Computed values

Formula & Symmetry & System & Theory & Remark & Result & measured \\
\hline
triclinic Bi$_{4}$GeSnTe$_{8}$ & P$\bar{1}$ & Br$_{\mathrm{Te}}$ center (site 2 of 4), 1 of 16 replaced & r2SCAN & - & calculated largest energy gap near the Fermi level 0.714 eV; calculated energy gap between occupied and unoccupied states 0.000 eV & - \\
In & Fm-3m & (001) surface, 7.2 Å film & PET-OMat-S (machine-learned potential) & - & surface energy 0.3 J/m² & In (I4/mmm): mean surface energy = 0.674 J/m² (high temperature, near melting point) \\
tetragonal CrNNb (100) surface & P4/nmm & 6.0 Å thick layer & r2SCAN & - & work function φ 3.9 eV & - \\
cobalt monoboride & - & (010) film, ~11 Å thick, outermost B replaced by Al & RPBE & - & magnetization M 0.1 μ_B/atom & - \\
monoclinic C$_{7}$Hf$_{6}$Ta & C2/m & - & PBEsol & - & electronic DOS in a window of about ±0.4 eV centered on the Fermi energy 0.179 states/eV per atom & - \\
cubic strontium stannate & Pm$\bar{3}$m & - & PBE+D3(BJ) & - & isotropic aggregate V$_{P}$ 6.476 km s⁻¹; transverse elastic wave velocity in the polycrystal 3.865 km s⁻¹; elastic Debye temperature θ$_{D}$ 529.6 K & - \\
rhombohedral In$_{2}$GaAlO$_{6}$ (11-20) surface & R-3 & 10.5 Å film & PBE & - & calculated minimum direct energy gap 1.446 eV & - \\
hcp Cu & P63/mmc & (10-10) surface, 13.1 Å film & r2SCAN & - & work function φ 4.7 eV & Cu (Fm-3m): work function = 4.7 eV (approximate value, photoelectric) \\
Ge5SSe2Te2 & Cm & (010) surface, 6.0 Å film & optB88-vdW & doubtful: the cell's symmetry or starting geometry may have kept it from a lower structure & calculated E$_{g}$ 0.6 eV & - \\
Ru5Rh2 & C2/m & (100) surface, 4.4 Å film & r²SCAN+SOC & - & electronic DOS in a window of about ±0.2 eV centered on the Fermi energy 1.483 states/eV per atom & - \\
monoclinic BaCaW$_{2}$O$_{8}$ & C2 & Cl substitutional on O (Cl$_{\mathrm{O}}$) (site 2 of 2), 1 in 16 & PBE & - & lattice parameter along the a axis 7.967 Å; unit cell dimension b 12.26 Å; unit cell dimension c 5.725 Å; mean shortest interatomic distance from the doping site 2.441 Å; relative change in volume per atom 5.518 % & - \\
orthorhombic zinc germanium nitride (100) surface & - & 13.8 Å thick layer & PBE & - & ionisation energy 5.5 eV & - \\
triclinic Bi$_{3}$SSbTe$_{5}$ & P1 & V$_{\mathrm{Te}}^{×}$ center (site 5 of 5), supercell of 30 atoms & PBE+D3(BJ) & - & mean outward relaxation of the nearest neighbours around the defect -0.149 Å; largest atomic shift in the host crystal 0.359 Å & - \\
orthorhombic CHfSiZr & Pmc2$_{1}$ & - & PBEsol & - & volume per atom 14 A^3/atom & - \\
hexagonal diamond silicon (11$\bar{2}$0) surface & P6$_{3}$/mmc & 9.6 Å layer with hydrogen surface passivation & PBEsol & - & ionisation energy 4.7 eV & - \\
orthorhombic Ge$_{2}$O$_{8}$SiSn & Imm2 & - & HSE06@PBE & - & calculated E$_{g}$ 3.6 eV & - \\